Task: estimate the DFT (LDA) result for a free-standing 2D crystal of W2SnTe2S2Se2 (remark: doubtful: it includes the strain energy of another functional's geometry).
Answer: energy of mixing from W2SnS4Se2 and W2SnTe4Se2 as such sheets -16.71 meV/atom